crystal	symmetry	case	method	remark	result
alpha-quartz germania	P3_121, no. 152	fluorine-hydrogen pair (F_O–H_i), charge 0, atom: Ge with 1 H at 1.49 Å and 3 O at 1.76 to 1.79 Å, 1.5 Å from the defect	r2SCAN ΔSCF	such values missed their lab check	core-level Ge 2p binding-energy shift (relative to the perfect crystal) -0.50 eV; initial-state part of the Ge 2p shift (relative to the perfect crystal) -0.41 eV; final-state (screening) part of the Ge 2p shift (relative to the perfect crystal) -0.09 eV
2H-aluminum nitride	-	osmium substituting for aluminum, charge -2, spin 3/2, about C3v symmetry, nucleus: Al with 4 N at 1.83 to 1.92 Å, 3.09 Å from the atom with the most spin, mean of 6 alike	HSE06 hybrid DFT	-	quadrupole coupling eQVzz/h of ²⁷Al -6.73 MHz; field-gradient asymmetry η 0.31; net spin on the atom (in its Voronoi cell) 0.033 electrons; net s spin on the atom (in its PAW sphere) -0.001 electrons; net p spin on the atom (in its PAW sphere) 0.002 electrons; net d spin on the atom (in its PAW sphere) 0.005 electrons
reaction [CH3][N]1[Si]2[N]([CH3])[C]12[CH3]* → cyclo[C(CH3)(NCH3)N(CH3)Si]* on Ni/Si-terminated NiSi(010) (axes b < a < c)	-	-	harmonic transition-state theory on RPBE//rev-vdW-DF2	a bond is so stretched that an adsorbate may be little more than its pieces; further bonds break past the saddle	log10 of the backward rate constant in s⁻¹ (300 °C) 13.1
ordered Ga0.25Al0.75P	P-43m, no. 215	lithium substituting for gallium, ordered phase of the alloy	r2SCAN meta-GGA	this charge state isn't settled	Bader charge of the Li atom (defect charge 0) 0.86 e